crystal & case & functional & net intrinsic atomic orbital charge of the outer-sphere water molecules [e] \\
\hline
[Cr(C$_{2}$H$_{8}$N$_{2}$)$_{2}$(H$_{2}$O)$_{2}$]3+ (solvent: water) & octahedral, quartet, ligand bound by 4 amine N; ligand, in any protonation state: ethylenediamine & ωB97M-V/SMD//B3LYP-D4 with 12 explicit outer waters & 0.51 \\
[La(C$_{4}$H$_{5}$O$_{6}$)(H$_{2}$O)$_{8}$]2+ in water & tricapped trigonal prismatic, singlet, ligand bound by 1 carboxyl O, protonated at alcohol O ×2 and carboxyl O; ligand, in any protonation state: L-tartrate & ωB97M-V/SMD//B3LYP-D4 with 12 explicit outer waters & 0.39 \\
[Ce(C$_{4}$H$_{5}$O$_{6}$)(H$_{2}$O)$_{6}$]2+ in water & square antiprismatic, doublet, ligand bound by 1 alcohol OH and 1 carboxyl O, protonated at alcohol O, carboxyl O and coordinated alcohol O; ligand, in any protonation state: L-tartrate & ωB97M-V/SMD//B3LYP-D4 with 12 explicit outer waters & 0.51 \\